{"formula": "ZrTiSb2", "sg": "R-3m", "xc": "r2SCAN", "calculated density [g/cm³]": 6.801, "mean distance to the closest neighbouring atom [Å]": 2.830, "lattice parameter a [Å]": 4.043, "unit-cell edge length c [Å]": 19.80, "⟨d⟩ from the Sb site to its 6 NNs [Å]": 2.860}
{"formula": "Hf3AgGa2", "sg": "P4/mmm", "xc": "optPBE-vdW", "mean atomic volume [A^3/atom]": 19}
{"formula": "AlZnCuIr", "sg": "I-4m2", "xc": "r²SCAN+SOC", "formation energy from the elements [eV atom⁻¹]": -0.4}
{"formula": "KHBr2", "sg": "R-3m", "case": "at the lattice parameters of KHCl2", "xc": "HSE06", "computed electronic band gap [eV]": 5.9}